crystal & space group & system & theory & remark & result \\
\hline
CoNiB$_{2}$ & Amm2, no. 38 & (010) facet, film thickness 8.8 Å & WC & doubtful: it includes the strain energy of another functional's geometry & surface energy γ 3.06 J m⁻² \\
Hg$_{2}$Zn$_{3}$Te$_{2}$SSe$_{2}$ & Cm, no. 8 & - & PET-OMat-S (machine-learned potential) & - & V/N 28.0 Å³ per atom \\
PtCu$_{3}$ & Pmmm, no. 47 & (110) facet, film thickness 4.3 Å & DFT (PBE) & - & work function 5.17 eV \\
Ti$_{2}$SeS & Imm2, no. 44 & neutral vacant S site, 32-atom supercell, elemental reference states & r2SCAN meta-GGA & - & formation enthalpy 4.89 eV \\
TaSi$_{3}$C$_{4}$ & P3m1, no. 156 & neutral antisite C on the Si sublattice (site 1 of 3), supercell of 32 atoms & DFT (PBE) & - & mean density of states in a window of roughly ±0.4 eV centred on E$_{F}$ 0.226 states/eV per atom \\
Ga4PAs3 & Cm & (010) surface, 4.0 Å film & MS2 & - & E$_{vac}$ − E$_{CBM}$ 3.65 eV \\
Hf2SnSiO8 & I-4m2 & - & DFT (PBE) & - & heat of formation -2.75 eV atom⁻¹ \\
WMoS$_{2}$Te$_{2}$ & P$\bar{6}$m2, no. 187 & Se substitutional on S, 1/8 substitution & HSE06 hybrid DFT & - & theoretical E$_{gap}$ (HOMO-LUMO) 0.000 eV \\
rhombohedral graphite (carbon) & - & O on a lattice site, 1/32 substitution & DFT-LDA & doubtful: it includes the strain energy of another functional's geometry & substitution energy E$_{sub}$ 2.26 eV \\
Pt$_{2}$GeSi & Pmn2$_{1}$, no. 31 & - & DFT (PBEsol) & - & cell parameter a 3.616 angstrom; lattice parameter b 5.728 angstrom; cell parameter along the c axis 6.001 angstrom \\
VTaC$_{2}$ & R$\bar{3}$m, no. 166 & (11$\bar{2}$0) facet, film thickness 9.2 Å & DFT (PBEsol) & doubtful: it includes the strain energy of another functional's geometry & surface energy γ 3.48 J m⁻² \\
TaW2MoS8 & Pmm2 & Nb substituting for W (site 1 of 2), 25% Nb & r2SCAN+D3(BJ) & - & mean density of states in a window of roughly ±0.4 eV centred on E$_{F}$ 0.306 states/eV per atom \\